Pt in Fm-3m, (110) surface, 9.7 Å film / RPBE+SOC / calculated band gap 0.0 eV; vs measured: bulk Pt (Fm-3m): band gap = 0 eV (a metal, no gap)